r2SCAN meta-GGA predicts that S(i) in tantalum nitride [P-62m] (another low site, S takes a site of N and pushes that atom out, S next to 5 Ta and 3 N, host N displaced off the lattice sites, 0.20 Å from the nearest ideal N site) has a shortest S-Ta distance of 2.21 Å and a shortest S-N distance of 2.51 Å.